Calculated properties

When P6_3/mmc V2AlC (0001) on top of I4_1/amd TiO2 (101) is calculated with r2SCAN+rVV10 with HSE06 band edges (remark: this method failed a lab check: a barrier's change between two metals on one substrate), the n-SBH is 0.138 eV and the p-SBH is 3.45 eV. We ran r2SCAN on Zr4MnCu [P4/mcc] and found that its crystallographic density D_x is 6.87 g/cc, its ΔE vs. competing phases is 53 meV atom⁻¹, its cohesive energy E_c is 5.03 eV/atom and its density of states at the Fermi energy is 1.18 per eV per atom. When F-43m BP (110) with a F-43m SiGe (110) overlayer is calculated with r2SCAN+rVV10 with HSE06 band edges, the valence band offset E_v(film) − E_v(substrate) is 0.375 eV and the conduction band offset E_c(film) − E_c(substrate) is -0.567 eV. We ran r2SCAN+rVV10 on P6_3/mmc Co (10-10)/Fm-3m Ac (100) and found that its interfacial work of separation is 2.99 J/m^2, its shortest interfacial contact distance is 2.94 Å and its work function difference (film minus the substrate) is 2.18 eV. When a (010)-oriented surface of Hf3O8Sn [P2] is calculated with r2SCAN, the surface energy per unit area is 1.48 J/m^2. When C2/m CuAl (11-2) on top of P4_2/mnm GeO2 (110) is calculated with r2SCAN+rVV10 with HSE06 band edges (remark: this method failed a lab check: a barrier's change between two metals on one substrate), the n-SBH is 0.455 eV and the p-SBH is 3.30 eV. We ran r2SCAN+rVV10 with HSE06 band edges on Pmn2_1 Cu2ZnSiS4 (010) with a Pnma Rb2ZnCl4 (001) overlayer and found that its valence band offset E_v(film) − E_v(substrate) is -2.31 eV and its conduction band offset E_c(film) − E_c(substrate) is 0.949 eV. When Pnma LaYO3 (001)/P4_2/mnm GeO2 (110), lattice match 2 is calculated with r2SCAN+rVV10, the interfacial work of separation is 2.71 J/m^2, the shortest interfacial contact distance is 1.84 Å and the interface dipole potential step ΔV is -3.70 eV.